DFT results

Task: estimate the PET-OMat-S (machine-learned potential) result for AgAuO4Sr2 [C2/m].
Answer: min. optical phonon freq. at Γ (imag. as negative) 51.72 cm^-1

Task: estimate the PBEsol result for C4GePbSi4 [Cm].
Answer: min. optical phonon freq. at Γ (imag. as negative) 84.57 cm^-1

Task: estimate the non-SCC DFTB (tight binding) result for beta-cristobalite O2Si [I-42d] (+4.5% biaxial strain in the (110) plane, other dimensions held).
Answer: min. optical phonon freq. at Γ (imag. as negative) 105.3 cm^-1

Task: estimate the HSE12 result for InLi2Ru [F-43m].
Answer: min. optical phonon freq. at Γ (imag. as negative) 173.5 cm^-1

Q: What does MACE-MPA-0 (machine-learned potential) give for AsNbP2Ta2 [Amm2] (-1% uniaxial strain along [001])?
A: The min. optical phonon freq. at Γ (imag. as negative) is 90.38 cm^-1.

Task: estimate the r²SCAN+D3(BJ) result for 2H-NbS2 [P6_3/mmc] (+3% uniaxial strain along [11-20]).
Answer: min. optical phonon freq. at Γ (imag. as negative) 33.79 cm^-1

Task: estimate the MACE-MPA-0+D3(BJ) (machine-learned potential) result for CaI6MgV [P312] (+1% biaxial strain in the (0001) plane).
Answer: min. optical phonon freq. at Γ (imag. as negative) 44.35 cm^-1

Task: estimate the PBEsol result for Na2PS4Sc [P2/m].
Answer: min. optical phonon freq. at Γ (imag. as negative) -166.1 cm^-1, average high-frequency dielectric constant 9.376 and directionally averaged long-wavelength refractive index 3.062

Task: estimate the HISS result for PtRu [P4/mmm] (on the lattice of FePt).
Answer: min. optical phonon freq. at Γ (imag. as negative) 171.2 cm^-1

Task: estimate the GFN1-xTB (tight binding) result for Ag2SeI4 [I4/m].
Answer: min. optical phonon freq. at Γ (imag. as negative) 37.52 cm^-1

Q: What does PET-OMat-S (machine-learned potential) give for AsCdNZr [R-3m]?
A: The min. optical phonon freq. at Γ (imag. as negative) is 66.62 cm^-1.

Task: estimate the PBEsol result for GaAl3BAs5 [R3m] (-1.5% biaxial strain in the (0001) plane).
Answer: min. optical phonon freq. at Γ (imag. as negative) 45.11 cm^-1